[r2SCAN] Cu2MgGeTe4(110) slab (I-42m) (remark: may be polar): surface energy = 0.43 J/m2